Simulation summary

Crystal	System	Method	Remark	log10(k<sub>rev</sub>/s⁻¹) at 300 °C, per site at unit coverages
reaction Ru(C2H5)Cp(CO)2* + O* → Ru(cyclo[CCHCHCHCH])(C2H5)(CO)2* + OH* on Ru(10-11)	-	harmonic transition-state theory on RPBE//rev-vdW-DF2	a ligand is bound by another atom than usual; a pose with a barely broken bond is lower	-1.0
elementary step NH* → H* + N* on NH/Mo(110) (7.1 NH nm⁻² preadsorbed)	lateral cell area: 1.12 nm²	harmonic transition-state theory on optB88-vdW//rev-vdW-DF2	the same calculation in rev-vdW-DF2 missed its lab check on clean surfaces' barriers; the layer has a lower arrangement that the search missed; the layer rearranges into a higher form than its reference, and a lower one may exist; the search may have missed a lower arrangement of the layer	0.4
the reaction Ti(CH3C(CH3)O)* → Ti* + CH3C(CH3)O* on Si-terminated C49-TiSi2(021) (axes a < c < b)	-	harmonic transition-state theory on RPBE//rev-vdW-DF2	the surface itself rearranges; the saddle has no imaginary mode on a rigid slab	9.6
surface reaction NH<sub>3</sub>* + Br* → NH<sub>2</sub>* + HBr* on the Si-terminated (112) surface of tetragonal MoSi<sub>2</sub>	-	harmonic transition-state theory on r2SCAN+rVV10//rev-vdW-DF2	the same calculation in rev-vdW-DF2 missed its lab check on barriers	12.2
*N<sub>2</sub>H<sub>4</sub> + *O → *NH<sub>2</sub>NH + *OH over Mo/N-terminated β-phase Mo<sub>2</sub>N(001)	-	harmonic transition-state theory on r2SCAN+rVV10//rev-vdW-DF2	the same calculation in rev-vdW-DF2 missed its lab check on barriers	9.8